DFT results

When the band of the symmetric C-H stretch of CH3 bonded to N (the lower in wavenumber of 2 such; 3 modes per cell) at the reacting site after the step Hf(NEtMe)4 → Hf(NEtMe)3* + NEtMe* on bare Si(100), with buckled dimers (p(2×2)) (1.2 nm² cell) is calculated with r2SCAN+rVV10 (remark: the product may have lower forms), the harmonic wavenumber of the band's lowest mode is 2926 cm-1, the harmonic wavenumber of the band's highest mode is 2944 cm-1, the harmonic wavenumber (as seen by a field normal to the surface) is 2944 cm-1 and the harmonic wavenumber (as seen by a field parallel to the surface) is 2936 cm-1.